Calculated properties

the reaction CH3CH2CH3* → CH3CH2CH2* + H* on Sc/Si-terminated ScSi(010) (axes c < a < b)
functional: RPBE//rev-vdW-DF2
remark: not checked against measurements; the program warned about an electronic state
reaction energy at infinite separation of the adsorbed species: 0.07 eV

Zn(C₂H₅)* dissociation into Zn* and C₂H₅* on Rh(111)
functional: r²SCAN+rVV10//rev-vdW-DF2
remark: this method puts whole depositions too far uphill; the slab's lower magnetic state isn't used
reaction energy at infinite separation of the adsorbed species: -0.15 eV

reaction between adsorbed cyclo[C(C(C)(CH₃))CHCHC(CO)CHCH] and adsorbed O that yields adsorbed cyclo[C(C(C)(CH₂))CHCHC(CO)CHCH] and OH on Ru(101̄1)
functional: r²SCAN+rVV10//rev-vdW-DF2
remark: not checked against measurements
reaction energy at infinite separation of the adsorbed species: 0.12 eV

amorphous SiO2 with 4.1 Si-CH3 per nm², etch step (*O)3Si(CH3) + HF(g) + H2O(g) → (*O)2SiF(CH3) + *OH + H2O(g) (HF breaking the Si-O back bond, with H2O as the proton's relay), at the Si that starts bonded to O at 1.61, O at 1.64, O at 1.66 and C at 1.84 Å, whose 1.66 Å bond breaks, 1.45 nm² cell
functional: HSE06-D3(BJ)//r²SCAN+rVV10 with a ωB97M-V cluster correction
remark: not checked against measurements; may include the release of crowding strain; one patch of a glass that a learned potential made; one site of one small amorphous model
energy of reaction for infinitely separated reactants and products: -1.56 eV
energy change on forming the adsorbed products from the separated reactants: -2.19 eV

loss of one H atom from adsorbed CH₂OH to the Mo(110) surface, leaving HCHO* and H*
functional: optB88-vdW//rev-vdW-DF2
remark: not checked against measurements
reaction energy at infinite separation of the adsorbed species: -1.23 eV

Si₀.₅Ge₀.₅(001)-2×1 with H surface coverage, in-plane lattice constant fixed to that of Si (ε = −2.0%), reaction H* + H* → H2(g) (recombinative desorption) at neighbouring atoms of two dimers in one row (Ge-H and Ge-H), surface cell area 2.36 nm²
functional: rev-vdW-DF2//r²SCAN+rVV10
remark: not checked against measurements; one random arrangement of the alloy
reaction energy ΔEr to the isolated products: 1.56 eV

elementary step Al(CH₃CH(CH₂)CH₃)3F* → Al(CH₃CH(CH₂)CH₃)2F* + CH₃CH(CH₂)CH₃* over the Al–Rh-terminated (110) surface of RhAl
functional: RPBE//rev-vdW-DF2
remark: this method puts whole depositions too far uphill
reaction energy at infinite separation of the adsorbed species: -0.68 eV

the reaction SiIN(CH3)2* → N(CH3)2* + SiI* on Si-terminated ZrSi2(021) (axes c < a < b)
functional: optB88-vdW//rev-vdW-DF2
remark: not checked against measurements
reaction energy at infinite separation of the adsorbed species: -0.67 eV

the reaction Al(CH3CH(CH2)CH3)2* + Ti(N(CH3)2)2Cl2* → Al(CH3CH(CH2)CH3)2Cl* + Ti(N(CH3)2)2Cl* on Al-terminated γ-TiAl(110)
functional: optB88-vdW//rev-vdW-DF2
remark: this method puts whole depositions too far uphill
reaction energy at infinite separation of the adsorbed species: 0.09 eV

otherwise H-covered Si(001)-2×1, reaction SbH3(g) → SbH2* + H* (dissociative adsorption) at neighbouring atoms of two dimers in one row (bare Si and bare Si), 2.36 nm² cell
functional: HSE06-D3(BJ)//r²SCAN+rVV10
remark: not checked against measurements
ΔE_rxn from the separated reactants to the product: -3.04 eV

Cl transfer from Al(CH₃CH(CH₂)CH₃)2Cl* to the Al/Ir-terminated IrAl(110) surface to give Al(CH₃CH(CH₂)CH₃)2* and Cl*
functional: optB88-vdW//rev-vdW-DF2
remark: this method puts whole depositions too far uphill; an adsorbate has partly split
reaction energy at infinite separation of the adsorbed species: 0.10 eV

hydrogenated amorphous SiCN with 39 atomic percent hydrogen (simulated as Si₃₆N₂₂C₂₈H₅₄), reaction Si-N + H2S → Si-SH + H-N of one molecule with one Si-N bond, averaged over 3 representative bonds
functional: r²SCAN on r²SCAN+rVV10 geometries
remark: the same calculation in r2SCAN+rVV10 missed its lab check on reaction energies; the glass is a bond-switching model; many such bonds gave no path; at some sites the attacked bond doesn't fully break; at some sites it includes a lasting rearrangement of the glass
net reaction energy E_rxn (reference: molecule in vacuum and empty glass matrix, negative values favorable): 0.75 eV

reaction Mo(N(CH3)2)(NH)* → Mo(HN(CH3)2)N* on Mo/N-terminated β-Mo2N(001)
functional: r²SCAN+rVV10//rev-vdW-DF2
remark: this method puts whole depositions too far uphill; the program warned about an electronic state
reaction energy at infinite separation of the adsorbed species: 0.71 eV

dissociation of adsorbed SiF₃I into adsorbed SiF₂I and an adsorbed F atom on Ni-terminated δ-Ni₂Si(100) (axes b < a < c)
functional: RPBE//rev-vdW-DF2
remark: not checked against measurements; a bond is so stretched that an adsorbate may be little more than its pieces
reaction energy at infinite separation of the adsorbed species: -0.51 eV

the reaction Co(iPr-amd)2* + H* → Co(iPr-amd)* + HiPr-amd* on Co/Si-terminated CoSi(100), HiPr-amd: N,N'-diisopropylacetamidine, iPr-amd: N,N'-diisopropylacetamidinate
functional: rev-vdW-DF2
remark: this method puts whole depositions too far uphill; close to its periodic image, so may depend on the cell's size
reaction energy at infinite separation of the adsorbed species: -0.53 eV

bare TiN(100) surface, reaction SiMe3(NHSiMe3) → SiMe3* + NHSiMe3* (SiMe3(NHSiMe3) = hexamethyldisilazane), 1.16 nm² surface unit cell
functional: rev-vdW-DF2//r²SCAN+rVV10
remark: not checked against measurements
ΔEr for forming the adsorbed products from the non-interacting reactants: -0.45 eV